At the SevenNet-0+D3(BJ) (machine-learned potential) level, an isolated sheet of ordered Sn₀.₇₅Ge₀.₂₅S₀.₂₅Se₁.₇₅ in Pm (2 layers) shows a cleavage energy of 0.31 J/m2.